{"compound": "RbZnBe3F9", "space_group": "P-6c2, no. 188", "method": "r2SCAN with HSE06 band edges", "remark": "only lower bounds", "n-type doping limit below the CBM [eV]": 2.01}
{"compound": "KAuSe", "space_group": "Cmcm", "method": "r2SCAN+rVV10 with HSE06 band edges", "n-type doping limit below the CBM [eV]": 1.20}
{"compound": "LaV3O9", "space_group": "P21/m, no. 11", "method": "r2SCAN with HSE06 band edges", "remark": "only lower bounds", "n-type doping limit below the CBM [eV]": 0.41}
{"compound": "Li3NbO4", "space_group": "P2/c, no. 13", "method": "r2SCAN with HSE06 band edges", "remark": "only lower bounds", "n-type doping limit below the CBM [eV]": 0.57}